r2SCAN predicts that BaAuAl2 (R-3m) has a states at the Fermi level per eV per atom of its element (Ba 5d) of 0.70, a states at the Fermi level per eV per atom of its element (Au 5d) of 0.071 and a states at the Fermi level per eV per atom of its element (Al 3p) of 0.35.
r2SCAN predicts that As2 Ba2 N1 Ru2 (C2/m) has an interband ε2 (0.5 eV) of 38, an interband ε2 (0.75 eV) of 20, an interband ε2 (1 eV) of 21, an interband ε2 (1.25 eV) of 20, an interband ε2 (1.5 eV) of 16 and an interband ε2 (2 eV) of 11.
r2SCAN gives Rb2TeOF4 (Cmcm) an electron density of states mass of 2.8 m_e, an effective density of conduction states at 300 K of 1.2e+20 per cm³, a distance to the next conduction band of 0.21 eV, a hole mass of 25 m_e, a hole density of states mass of 33 m_e and an effective density of valence states at 300 K of 4.7e+21 per cm³.
r2SCAN predicts that Cu1 Pd1 Pt4 (P4/mmm) has a mean interband ε2 from 800 to 2500 nm of 56.